According to r²SCAN, beta-LiPb (Pm-3m) (r2SCAN structure) (remark: the lattice has imaginary phonons at 295 K in one or more functionals) has a ρ₀λ figure of merit in the constant-mean-free-path approximation of 8.36 ×10⁻¹⁶ Ω m².

At the r²SCAN with HSE06 band edges level, the aluminum interstitial (Al_i) in α-silicon nitride (remark: a lower state may be missing; the guest may have taken a host atom's site; the host's gap may be too narrow) shows a (+/2+) thermodynamic transition level above the valence band edge of 2.40 eV, a (+/2+) thermodynamic transition level below the conduction band edge of 3.73 eV, a (0/+) thermodynamic transition level above the valence band edge of 3.38 eV, a (0/+) thermodynamic transition level below the conduction band edge of 2.75 eV, a (−/0) thermodynamic transition level above the valence band edge of 4.11 eV and a (−/0) thermodynamic transition level below the conduction band edge of 2.02 eV.

At the HSE06 on r²SCAN geometries level, an In atom (bonded to 6 O at 2.08 to 2.36 Å) in amorphous In-Ga-Zn oxide (In:Ga:Zn = 3:1:2) (defect-free, quenched sample 7) (remark: such values missed their lab check, which had only other elements; a learned potential made the glass; the sign means little, as η is near 1) shows a ¹¹⁵In NMR quadrupolar coupling parameter C_Q of -295 MHz.

According to transition-state theory on rev-vdW-DF2//r²SCAN+rVV10, 1-hexyne adsorbed on bare W(110) (1.13 nm² cell) (remark: this method missed its lab check on desorption) has an Arrhenius activation energy for molecular desorption (250 °C) of 4.59 eV, a log10 of the molecular desorption rate constant in s⁻¹ at 150 °C of -35.4, a log10 of the molecular desorption rate constant in s⁻¹ at 250 °C of -24.9, a log10 of the molecular desorption rate constant in s⁻¹ at 350 °C of -17.8 and a log10 of the molecular desorption rate constant in s⁻¹ at 450 °C of -12.7.

According to HSE06, Ga on As's site in zinc-blende GaAs (F-43m) (charge +1, spin 3/2, about Td symmetry, nucleus: As with 4 Ga at 2.45 Å, 8.03 Å from the atom with the most spin, mean of 12 alike) (remark: the ground state is unsure) has a quadrupole coupling constant e²qQ/h of ⁷⁵As of 5.00 MHz, an electric field gradient asymmetry parameter of 0.07, a spin density integrated over the atom's Voronoi cell of 0.017 electrons, a l = 0 projected spin population in the atom's PAW sphere of 0.001 electrons and a l = 1 component of the spin population in the atom's PAW sphere of 0.009 electrons.

At the r²SCAN level, the boron–boron complex (BSi–BSi) in alpha-quartz silica (P3_221, No. 154) (ground-state configuration in each charge state) (remark: the supercell may bias an open shell's anisotropy; not checked against measurements) shows a biaxial strain coefficient of the formation energy ((001) plane, tensile strain positive) in charge state -1, Fermi energy at the valence-band maximum of 86 meV/%, a strain sensitivity of the defect formation energy under [100] uniaxial tensile stress, signed minimum over orientations (q = -1, Fermi level at VBM) of 21 meV/% and a max ∂E_form/∂ε for [100] uniaxial stress, tension positive, maximum taken over orientations, charge state q = -1, ε_F = VBM of 50 meV/%.

At the r²SCAN-D4//ωB97X-D3(BJ) level, gaseous SiH2(AsH3) (name: (arsine)dihydridosilicon) (remark: not checked against measurements) shows a vertical ionisation energy (VIE) of 7.91 eV and an adiabatic ionization potential with rearrangement of the cation of 7.07 eV.

At the scalar-relativistic PBE0 level, an isolated pair of neutral N and Y atoms (lowest electronic state found, classical scattering by the repulsive part of the potential, by centre-of-mass energy) (remark: not checked against measurements) shows a momentum-transfer cross section at 100 eV of 2.53 Å², a momentum-transfer cross section at 300 eV of 1.53 Å², a momentum-transfer cross section at 1000 eV of 0.723 Å² and a momentum-transfer cross section at 3000 eV of 0.317 Å².

At the r²SCAN+rVV10 level, a C atom (in C4H10AlO; bonded to 3 H and C; one of 2 alike) of the adsorbed product of the step Si-H* + AlMe2(OiPr) → Si-AlMe(OiPr)* + CH4 on Si(100)-(2×1), with one H on each dimer atom (coverage 0.85 per nm²) (remark: the product may have lower forms) shows an interatomic distance between bonded C and H atoms of 1.09 Å, a bond length d(C-C) of 1.52 Å and a vertical distance above the highest heavy atom of the adsorbate-free surface of 4.2 Å.

According to CCSD(T)//ωB97X-D3(BJ), cleavage of the MnCl2–Cl bond in gas-phase MnCl3 (remark: not checked against measurements) has a dissociation energy at 0 K of 1.51 eV.

At the rev-vdW-DF2 level, Mo on an inner site of N in free-standing monolayer MoSi2N4 shows a charge state with the lowest formation energy at midgap E_F of 0.00 e.

At the r²SCAN with a full core hole level, an O atom (neighbours Zn at 1.85 Å (which has 3 O), Ga at 1.92 Å (4 O), Zn at 2.14 Å (4 O), In at 2.41 Å (6 O); 1.92 Å from the defect) at an O vacancy (charge +2; the missing O was bonded to 1 Ga and 2 Zn; nearest metals Zn at 2.0 Å, Zn at 2.0 Å, Ga at 2.6 Å, Ga at 2.9 Å and In at 3.7 Å) in amorphous-phase InGaZnO4 (smeared by 1 eV, energy axis anchored to the peak position measured for ZnO) (remark: such values missed their lab check; a learned potential made the glass; includes a lasting rearrangement of the glass) shows an O K-edge absorption onset at a cross section of 0.25 Mb of 531.92 eV, an intensity-weighted mean energy of the O K-edge absorption (528–548 eV) of 538.80 eV, an O K-edge NEXAFS peak position (1st of 3) of 533.3 eV, a position of the 2nd of 3 oxygen K-edge absorption peaks of 537.6 eV and an O K-edge XAS peak energy E_peak (3rd of 3) of 543.2 eV.

According to HSE06+rVV10 on r²SCAN+rVV10 geometries, single Mg atom on freestanding pristine monolayer 1T-HfS2 (remark: not checked against measurements; may not be converged) has an activation energy for penetration of the sheet from the site where it lands of 4.01 eV.

At the r²SCAN-D4/SMD//B3LYP-D4 level, the aqueous cleavage of the Ti-N bond of Ti(OH)3-NHTi(OH)3 (a cluster model of the oxidised surface of a nitride of Ti) by NH2OH (by its O) (with 3 extra explicit water molecules and 1 M etchant, route where the new group first attaches to the metal) (remark: this method missed its lab check; the change with temperature is unreliable; rough, as its top isn't a saddle; the metal has fewer neighbors than in many solids, so may react far more easily than its film; the metal may hold too few waters; ωB97M-V's barriers on metals are below measured ones; forms with a further bridge, which can be much lower, were left out) shows a log₁₀(k_TST/s⁻¹) per bond (80 °C, [etchant] = 1 M) of 8.2.

According to HSE06, Sn replacing In, plus added H, near the interface of an amorphous HfO2 layer on amorphous In3GaZn2O8 (in the amorphous In3GaZn2O8, 3.1 Å away from interface 1) (remark: one site in one model; not checked against measurements) has a reaction energy of passivation with H2 as the atomic reservoir, E_F at midgap of amorphous In3GaZn2O8 (negative if exothermic) of -1.40 eV.

According to HSE06, polar orthorhombic (Pca21) ZrO2 with Sc on 3.12% of the cation sites and Ta on 3.12% of the cation sites (stress-free, one quasi-random Zr30ScTaO64 cell) (remark: not checked against measurements) has a calculated band gap (counting any defect levels) of 5.30 eV.

According to r²SCAN, a Zn atom (bonded to 4 O; 3.44 Å from the defect) at interstitial H (charge -1; as H on metal; nearest metals In at 1.8 Å, Zn at 2.2 Å, Zn at 2.5 Å, Zn at 3.2 Å and In at 3.3 Å) in amorphous In-Ga-Zn oxide (In:Ga:Zn = 5:1:6) (remark: not checked against measurements; a learned potential made the glass; usually not the lowest form at this charge; without the cell's charged background, about 0.2 eV higher per unit of positive charge; with the core hole its sign may differ) has a Zn 1s BE shift (initial state only) vs. mean Zn BE of the defect-free film of 0.47 eV and a ΔE_B(Zn 1s, initial state) with respect to the same site in the defect-free cell of 0.25 eV.

According to LAK, hexagonal LaPt5 (P6/mmm, No. 191) (r2SCAN lattice parameters and atomic positions) has a specific Sharvin conductance, (0001) plane of 0.877 ×10¹⁵ S/m², a specific Sharvin conductance, (10-10) plane of 0.529 ×10¹⁵ S/m², a specific Sharvin conductance, (11-20) plane of 0.532 ×10¹⁵ S/m² and a specific Sharvin conductance, (10-11) plane of 0.773 ×10¹⁵ S/m².

According to r²SCAN, fluorine at the coincidence-lattice interface of iridium (111) with the tantalum-terminated (0001) face of WC-type TaN (area per solute 1.02 nm², supercell with 16:13 surface cells, rotation angle 13.9°, in-plane strains in TaN of 2.7% and 2.7%) (remark: not checked against measurements; an idealized interface, with no sites tried inside the TaN; the host has moments that may be an artifact; the conductor would break within itself first) has a free-surface segregation energy of a solute from a substitutional site in bulk Ir to the Ir fracture surface (negative if bound) of -4.35 eV.

At the scalar-relativistic MP2 level, the Fe–Mo pair (neutral atoms, isolated) (lowest electronic state found, relative to the separated-atom limit) (remark: not checked against measurements; less sure, as one determinant describes the pair poorly; far from CCSD(T), as second order isn't enough) shows a V(r = 1.3 Å) of 10.46 eV, a V(r = 1.4 Å) of 1.325 eV, a V(r = 1.5 Å) of -2.497 eV and a V(r = 1.6 Å) of -2.880 eV.

At the harmonic transition-state theory on rev-vdW-DF2 level, the reaction cyclo[CH(O)CHCHCHCHCH]* → cyclo[CCHCHCH(O)CHCH]* + H* on Mo(110) (remark: this method missed its lab check on barriers) shows a log10 of the rate constant of the forward reaction in s⁻¹ at 200 °C of 4.0, a log10 of the rate constant of the forward reaction in s⁻¹ at 300 °C of 5.6, a log10 of the rate constant of the forward reaction in s⁻¹ at 400 °C of 6.8 and a log10 of the reverse rate constant in s⁻¹ at 300 °C, per site at unit coverages of 4.9.

According to ωB97M-V//ωB97X-D3(BJ), the pre-reaction complex of the gas-phase ligand exchange RhCl(PF3)2 + Al(CH3)3 → Rh(CH3)(PF3)2 + Al(CH3)2Cl (spin singlet) (remark: not checked against measurements) has a ΔH_298 with respect to the isolated reactants of -135.9 kJ mol⁻¹.

At the r²SCAN level, an O atom (bonded to 1 In and 3 Zn; to 1 In and 4 Zn without the defect; 2.55 Å from the defect) at an O vacancy (charge +2; the missing O was bonded to 2 In and 2 Zn; nearest metals In at 1.8 Å, Zn at 2.2 Å, Zn at 2.5 Å, In at 2.9 Å and Zn at 3.2 Å) in amorphous In-Zn oxide (In:Zn = 1:5) (remark: not checked against measurements; a learned potential made the glass; without the cell's charged background, about 0.2 eV higher per unit of positive charge; with the core hole its sign may differ) shows an O 1s BE shift (initial state only) vs. mean O BE of the defect-free film of 0.25 eV and a ΔE_B(O 1s, initial state) with respect to the same site in the defect-free cell of 0.18 eV.

According to PBEsol, a 6-atom Ni cluster on bare β-Mo2N(001) (adsorbed without reacting with the surface) (remark: the same calculation in r2SCAN+rVV10 missed its lab check) has an energy of the heaped or upright form less the flat-lying form of 1.08 eV.

At the rev-vdW-DF2 level, AlMe2Cl adsorbed on TiN(111), with a full layer of O in the places of the next N, and H on one O in three (coverage 1.08 per nm², intact) (remark: not checked against measurements; an idealized termination) shows an E_ads (vs. ½ [AlMe2Cl]2) of -1.10 eV.

At the r²SCAN level, an In atom (bonded to 5 O and 1 H; to 6 O without the defect; 2.01 Å from the defect) at an O vacancy holding one H (charge +1; as H on metal; the missing O was bonded to 1 In and 2 Ga; nearest metals Ga at 1.8 Å, In at 2.0 Å, Ga at 2.7 Å, Zn at 3.2 Å and In at 3.3 Å) in amorphous 2:1:1 indium-gallium-zinc oxide (remark: such values missed their lab check, which had only other elements; a learned potential made the glass) shows a ¹¹⁵In NMR quadrupolar coupling parameter C_Q of -321 MHz and a quadrupolar asymmetry parameter η_Q of 0.27.

At the HSE06 level, SiO2 on (111)-oriented silicon (interface #1) (remark: one small model of the interface; this method missed its lab check) shows a ΔE_v (Si VBM − a-SiO2 VBM) of 3.50 eV and a conduction band offset, E_C(a-SiO2) − E_C(Si) of 2.85 eV.

At the r²SCAN+rVV10 level, one Zn atom on suspended single-layer 1T-PtS2 with a closest-spaced pair of V_S, one per face (activated state for permeation through the membrane) shows a vertical distance from the sheet midplane of 0.79 Å, a QTAIM charge of Zn of 0.86 e, a shortest Zn–S interatomic distance of 2.22 Å, a shortest Zn–Pt interatomic distance of 2.42 Å and an E_def(sheet) of 3.34 eV.

At the PBE0-D3(BJ) level, gaseous LaCl3(OMe2) shows a total dipole moment of 4.73 D, a HOMO energy, E_HOMO of -8.43 eV, a calculated E_gap (HOMO-LUMO) of 7.21 eV, a ZPE correction to the electronic energy of 221.1 kJ mol⁻¹, a molar entropy under standard conditions of pressure, 298 K of 477 J/(mol K) and a harmonic IR peak position of the most intense band of 309 cm-1.

At the PW6B95-D3(BJ)//ωB97X-D3(BJ) level, the gas-phase ligand exchange SiH2Cl2 + Al(C2H5)3 → SiHCl2CH2CH3 + AlH(C2H5)2 (remark: not checked against measurements) shows an enthalpy barrier at 298 K with respect to the free reactants on the singlet potential energy surface of 41.1 kJ mol⁻¹.

At the r²SCAN+rVV10 level, monoclinic ZrO2, space group P21/c, doped with yttrium (6.25% of cation sites) and containing 1.56% compensating oxygen vacancies (polar-phase (111) in-plane lattice, ε_∥ = +2%, this phase in its lowest-energy epitaxial orientation, single quasirandom Zr30Y2O63 supercell) shows a density of 5.928 g/cm³ and an effective polar phonon frequency of 337 cm-1.

At the r²SCAN level, a free-standing 0.84 nm thick (110) film of RhAl (Pm-3m) (4 atomic layers, 300 K, current along [001]) (remark: not checked against measurements) shows a width-normalized ballistic conductance at ΔE_F = -0.2 eV of 7.40 G₀/nm, a width-normalized ballistic conductance at ΔE_F = -0.1 eV of 7.66 G₀/nm, a width-normalized ballistic conductance at ΔE_F = +0.1 eV of 7.54 G₀/nm and a width-normalized ballistic conductance at ΔE_F = +0.2 eV of 7.63 G₀/nm.